{"formula": "the aqueous cleavage of the Si-O bond of SiH2(OH)-OSiH3 (a cluster model of hydrogen silsesquioxane) by HF", "case": "3 further explicit waters, etchant at 1 mol/L, associative path", "xc": "DLPNO-CCSD(T)/CBS//B3LYP-D4 plus ωB97M-V/SMD solvation", "remark": "this method missed its lab check; in ωB97M-V/SMD it lies below a neighboring minimum, so is no barrier from that side", "ΔG of TS2 vs. separated reactants (H transfer, 25 °C) [kJ/mol]": 40.6, "ΔG‡ for Si-O bond cleavage via TS3 measured from the separated reactants at 25 °C [kJ/mol]": 32.4}
{"formula": "the aqueous cleavage of the Y-O bond of Y(OH)F(H2O)-OY(OH)2(H2O) (a cluster model of Y2O3) by HF with H3O⁺", "case": "3 further explicit waters, etchant at 1 mol/L, its parts already together, a path on which the metal first binds the new group", "xc": "ωB97M-V/C-PCM//B3LYP-D4", "remark": "this method missed its lab check; in ωB97M-V/SMD it lies below a neighboring minimum, so is no barrier from that side; includes the metal's uptake of water; the metal may hold too few waters; forms with a further bridge, which can be much lower, were left out", "relative free energy of TS2 at 25 °C (Y-O cleavage, separated reactants taken as zero) [kJ/mol]": -233.1}
{"formula": "H3PO4-induced Si–N bond scission at the Si(NH2)2-NH unit of the silicon nitride model ring Si(NH2)2NH(SiH2NH) in water", "case": "explicit solvation by 3 further H2O, 1 mol dm⁻³ etchant, by an associative mechanism", "xc": "PBE0-D3(BJ)/SMD//B3LYP-D4", "remark": "this method missed its lab check; in ωB97M-V/SMD it lies below a neighboring minimum, so is no barrier from that side", "ΔG(TS2, 2 H transfers) vs. separated reactants at 25 °C [kJ/mol]": -48.6}
{"formula": "acid hydrolysis of the Si–N bond in the silicon nitride cluster model Si(NH2)F2-N(SiH3)2 by H3O⁺ in aqueous solution", "case": "explicit solvation by 3 further H2O, 1 mol dm⁻³ etchant, by an associative mechanism", "xc": "ωB97M-V/C-PCM//B3LYP-D4", "remark": "this method missed its lab check; in ωB97M-V/SMD it lies below a neighboring minimum, so is no barrier from that side", "ΔG of TS2 vs. separated reactants (H transfer, 25 °C) [kJ/mol]": -3.8}
{"formula": "the aqueous cleavage of the Si-N bond of SiF3-NHSiH3 (a cluster model of silicon nitride) by F⁻", "case": "no further explicit waters, etchant at 1 mol/L, associative path", "xc": "ωB97M-V/C-PCM//B3LYP-D4", "remark": "this method missed its lab check; no saddle was found, so a constrained structure stands in for it; with so few waters the separated reactants lie too high, so the etchant seems too reactive", "relative free energy of TS2 at 25 °C (Si-N cleavage, separated reactants taken as zero) [kJ/mol]": 99.8}
{"formula": "rupture of the Si–N bond of Si(NH2)3-NHSiH3 (a molecular model of silicon nitride) by the HF2⁻ anion together with the NH4⁺ cation in water", "case": "associative route in 1 M pre-associated etchant with 3 extra explicit solvent waters", "xc": "LC-ωPBE-D3(BJ)/SMD//B3LYP-D4", "remark": "this method missed its lab check; in ωB97M-V/SMD it lies below a neighboring minimum, so is no barrier from that side", "ΔG of TS2 vs. separated reactants (H transfer, 25 °C) [kJ/mol]": -17.0, "Gibbs free energy of the fourth transition state (Si-N bond cleavage) relative to the separated reactants at 25 °C [kJ/mol]": 6.8}
{"formula": "aqueous cleavage of the Si-Si bond of SiF-Si under the dimer of a nine-atom cage cut from Si(100) and capped with H (a cluster model of silicon) by F⁻", "case": "explicit solvation by 3 further H2O, 1 mol dm⁻³ etchant, by an associative mechanism", "xc": "PBE0-D3(BJ)/SMD//B3LYP-D4", "remark": "this method missed its lab check; no saddle was found, so a constrained structure stands in for it", "Gibbs free energy of TS2 (Si–Si bond cleavage) relative to the separated reactants at 25 °C [kJ/mol]": 65.4, "G_rel of the 3rd TS (Si-O bond-forming step, T = 25 °C, zero at separated reactants) [kJ/mol]": 78.4}
{"formula": "aqueous reaction of H3PO4 with BF2-OSi(OH)3 (a model cluster for borosilicate glass) that breaks the B–O bond", "case": "explicit solvation by 3 further H2O, 1 mol dm⁻³ etchant, by an associative mechanism", "xc": "PBE0-D3(BJ)/SMD//B3LYP-D4", "remark": "this method missed its lab check; in ωB97M-V/SMD it lies below a neighboring minimum, so is no barrier from that side", "ΔG(TS2, 2 H transfers) vs. separated reactants at 25 °C [kJ/mol]": -19.8}
{"formula": "Si-O scission by HF with HCl (aqueous, SiO2 modeled as the cluster Si(OSiH3)(OH)2-OSiH3)", "case": "associative route in 1 M pre-associated etchant with 3 extra explicit solvent waters", "xc": "r²SCAN-D4/SMD//B3LYP-D4", "remark": "this method missed its lab check; in ωB97M-V/SMD it lies below a neighboring minimum, so is no barrier from that side", "ΔG of TS2 vs. separated reactants (H transfer, 25 °C) [kJ/mol]": 36.8, "ΔG(TS3, H transfer) vs. separated reactants at 25 °C [kJ/mol]": 36.2}
{"formula": "Si–N bond rupture in the Si(OSiH3)(NH2)2-NHSiH3 cluster model of silicon oxynitride on reaction with H2O in aqueous medium", "case": "extra explicit H2O: 3, medium: pure water, mechanism: associative", "xc": "LC-ωPBE-D3(BJ)/SMD//B3LYP-D4", "remark": "this method missed its lab check; in ωB97M-V/SMD it lies below a neighboring minimum, so is no barrier from that side", "ΔG of TS2 vs. separated reactants (H transfer, 25 °C) [kJ/mol]": 30.3, "ΔG(TS3, H transfer) vs. separated reactants at 25 °C [kJ/mol]": 27.2}
{"formula": "aqueous Si–N cleavage of the Si(OH)3-NHSi(OH)3 cluster model of SiN_x with water as the reactant and H3PO4 as the promoter", "case": "explicit solvation by 3 further H2O, 1 mol dm⁻³ etchant, by an associative mechanism", "xc": "ωB97M-V/SMD//B3LYP-D4", "remark": "this method missed its lab check; a structure keeps a stray imaginary mode", "ΔG(TS2, Si–N cleavage + H transfer) vs. separated reactants at 25 °C [kJ/mol]": 38.1}
{"formula": "Si–O bond cleavage in Si(OSiH3)(OH)2-OSiH3 (a cluster model of SiO2) by HF in aqueous solution", "case": "explicit solvation by 3 further H2O, 1 mol dm⁻³ etchant, by an associative mechanism", "xc": "ωB97M-V/SMD//B3LYP-D4", "remark": "this method missed its lab check; in ωB97M-V/SMD it lies below a neighboring minimum, so is no barrier from that side", "ΔG of TS2 vs. separated reactants (H transfer, 25 °C) [kJ/mol]": 43.2}
{"formula": "acid hydrolysis of the Si–C bond in Si(OH)3-CH2SiH3 (a cluster model of SiC or SiCO) by H3O⁺ in aqueous solution", "case": "1 further explicit water, etchant at 1 mol/L, dissociative path", "xc": "LC-ωPBE-D3(BJ)/SMD//B3LYP-D4", "remark": "this method missed its lab check; no saddle was found, so a constrained structure stands in for it; with so few waters the separated reactants lie too high, so the etchant seems too reactive", "Gibbs energy of the second transition state relative to the separated reactants (Si-C breaks, 25 °C) [kJ/mol]": 151.8, "G_rel of the 3rd TS (Si-O bond-forming step, T = 25 °C, zero at separated reactants) [kJ/mol]": 125.8}
{"formula": "F⁻-induced Si–Ge bond scission in the SiGe model cluster SiH(GeH3)(SiH3)-GeH3 in water", "case": "explicit solvation by 3 further H2O, 1 mol dm⁻³ etchant, by an associative mechanism", "xc": "PBE0-D3(BJ)/SMD//B3LYP-D4", "remark": "this method missed its lab check; no saddle was found, so a constrained structure stands in for it", "relative free energy of TS2 at 25 °C (Si-Ge cleavage, separated reactants taken as zero) [kJ/mol]": 90.8}
{"formula": "aqueous oxidation of the Si-C bond of Si(OH)3-CH3 (a cluster model of a low-k organosilicate) by H2O2 with F⁻", "case": "3 additional explicit water molecules, 1 M preassociated etchant, stepwise oxidation", "xc": "ωB97M-V/C-PCM//B3LYP-D4", "remark": "this method missed its lab check; probably too high, as this functional overestimates saddles with a long O-O bond", "Gibbs energy of the second transition state relative to the separated reactants (C-O forms, Si-C breaks, O-O breaks and H transfer, 25 °C) [kJ/mol]": 156.3}
{"formula": "the aqueous cleavage of the Si-O bond of Si(OH)2F-OSi(OH)3 (a cluster model of SiO2) by NH2OH (by its O)", "case": "3 further explicit waters, etchant at 1 mol/L, associative path", "xc": "LC-ωPBE-D3(BJ)/SMD//B3LYP-D4", "remark": "this method missed its lab check; in ωB97M-V/SMD it lies below a neighboring minimum, so is no barrier from that side", "ΔG(TS2, 3 H transfers) vs. separated reactants at 25 °C [kJ/mol]": 65.9}